DFT results

L12 ZrPt3 (Pm-3m), (111) surface, 6.9 Å film; HSE12; E<sub>vac</sub> − E<sub>F</sub> 5.1 eV
Nb3Fe7CoAl (P3m1), neutral Nb vacancy (next to 12 Fe and 4 Nb), 36-atom cell; r²SCAN (remark: not the ground state); mean outward NN displacement Δr around the defect -0.032 Å; largest displacement magnitude among host-lattice atoms 0.144 Å
monoclinic TiSn<sub>2</sub>S<sub>4</sub>TeSe (#8); LDA; calculated E<sub>gap</sub> 0.0 eV
(110) tetragonal ordered Ge<sub>0.75</sub>Si<sub>0.25</sub> surface (#122), 4.0 Å film, hydrogen-capped; GGA-PBEsol; E<sub>surf</sub> with the bulk solid and H<sub>2</sub> molecules as reference states 0.281 J/m2
BeZn2Te3 (Imm2), (100) surface, 4.2 Å film; HSE06; CBM depth below vacuum 2.6 eV
orthorhombic Ga<sub>4</sub>CuPt<sub>3</sub>Y<sub>2</sub> (#21), point defect Hf<sub>Y</sub>, 1 in 6; GGA-PBEsol; ΔE<sub>sub</sub> 1.5 eV
tetragonal GaInCdSiAs<sub>4</sub> (#82); HSE06; Debye temperature (elastic) 302.8 K
(0001) rhombohedral LuYO<sub>3</sub> surface (#148), 14.9 Å film; GGA-PBEsol; γ<sub>surf</sub> 1.5 J/m2
tetragonal Zn<sub>3</sub>Au<sub>2</sub>Ni<sub>3</sub> (#115), point defect Li<sub>Au</sub> (next to 4 Ni and 8 Zn), 12.5% Li; WC (remark: doubtful: the k-mesh, or the interpolation on it, may be too coarse); electronic DOS in a window of about ±0.4 eV centered on the Fermi energy 0.600 states/eV per atom
tetragonal AlAu<sub>3</sub>Pd<sub>4</sub> (#139); r²SCAN; calculated E<sub>gap</sub> 0.0 eV
wolframite-type VInO<sub>4</sub>, point defect Nb<sub>V</sub>, 1 in 4; GW (G0W0 from HSE06); calculated largest energy gap near the Fermi level 3.618 eV; calculated ε(lowest unoccupied) − ε(highest occupied) 3.618 eV
(010) orthorhombic Zn<sub>3</sub>HgSTe<sub>3</sub> surface (#38), 17.0 Å film; HSE06; E<sub>vac</sub> − E<sub>VBM</sub> 5.7 eV
Sr4RhAg (C2/c); PET-OMAD-S (machine-learned potential) (remark: without LO-TO splitting); ω<sub>max</sub>(Γ) 141 cm^-1
orthorhombic Cu<sub>2</sub>VTa<sub>3</sub> (#38); PET-OMAD-S (machine-learned potential); Debye temperature (elastic) 255.8 K
Ti3Ir2Pd (P4/mmm); HSE06; electronic DOS in a window of about ±0.4 eV centered on the Fermi energy 0.797 states/eV per atom
CoAsO4 (Imma), (110) surface, 6.0 Å film; HSE12; calculated E<sub>gap</sub> 4.2 eV
rhombohedral Hg<sub>2</sub>Cd<sub>3</sub>STe<sub>4</sub> (#160), point defect Al<sub>Hg</sub> (next to 4 Te), 1 in 8; r²SCAN; calculated ε(lowest unoccupied) − ε(highest occupied) 0.000 eV; calculated largest energy gap near the Fermi level 0.221 eV
Ta2Nb3CN4 (P-6m2), Se substituting for N (next to 3 Nb and 3 Ta), 1 in 16; GGA-PBEsol; ΔE<sub>sub</sub> 4.1 eV
tetragonal Pd<sub>3</sub>Pt<sub>4</sub>Mn (#139), neutral point defect O<sub>i</sub>, 32-atom cell, from the pure elements; r²SCAN; ΔE<sub>f</sub> 1.3 eV
tetragonal AgAu<sub>5</sub>Sb (#123), point defect As<sub>Sb</sub>, 1 in 4; r²SCAN+SOC; electronic DOS in a window of about ±0.4 eV centered on the Fermi energy 0.367 states/eV per atom
rhombohedral ReLi<sub>2</sub>O<sub>3</sub> (#167), point defect Cr<sub>Re</sub>, 1 in 8; r²SCAN; lattice constant a 4.965 Å; c lattice constant 14.75 Å; average distance from the dopant site to its 6 nearest neighbors 2.032 Å; ΔV<sub>atom</sub>/V<sub>atom</sub> -1.333 %
In4GaAl2As7 (Cm), neutral As vacancy (site 2 of 7), 42-atom cell; HSE06; calculated largest energy gap near the Fermi level 0.961 eV; calculated ε(lowest unoccupied) − ε(highest occupied) 0.000 eV
(010) orthorhombic Sc<sub>2</sub>SiSe surface (#63), 10.4 Å film; r²SCAN; mean nearest-neighbor separation 2.671 Å; vertical distance between the film's topmost and bottommost nuclei 8.245 Å; minimum interatomic distance 2.501 Å
(010) monoclinic ordered Rb<sub>0.4</sub>Na<sub>0.6</sub>Br surface (#12), 6.7 Å film; HSE06; calculated minimum direct band gap 4.374 eV
Sc<sub>2</sub>CF<sub>2</sub>, isolated sheet; LDA; E<sub>vac</sub> − E<sub>VBM</sub> 5.3 eV
(100) monoclinic Zn<sub>2</sub>Ge<sub>3</sub>O<sub>8</sub> surface (#12), 9.6 Å film; GGA-PBEsol; γ<sub>surf</sub> 0.5 J/m2
tetragonal Ti<sub>5</sub>Se<sub>4</sub> (#87); MVS; electronic DOS in a window of about ±0.4 eV centered on the Fermi energy 0.755 states/eV per atom
tetragonal ZnAuZr<sub>2</sub> (#123), neutral point defect Au<sub>Zn</sub>, 32-atom cell; GGA-PBEsol; electronic DOS in a window of about ±0.4 eV centered on the Fermi energy 0.970 states/eV per atom
(100) tetragonal NiFeZrSi<sub>2</sub> surface (#119), 5.6 Å film; r²SCAN; magnetic moment per atom 0.5 μB/atom
monoclinic ordered Mg<sub>0.125</sub>Zn<sub>0.875</sub>O (#5), neutral point defect Li<sub>i</sub>, 32-atom cell, from the pure elements; LDA (remark: doubtful: it includes the strain energy of another functional's geometry); ΔE<sub>f</sub> -0.8 eV
RhAu2Zn3 (P4/mmm), (110) surface, 6.4 Å film; GGA-PBEsol; E<sub>vac</sub> − E<sub>F</sub> 4.8 eV
RbK2OCl (P4/mbm); r²SCAN-L; directional harmonic mean hole mass ⟨1/m<sub>h</sub>*⟩⁻¹ 1.263 m_e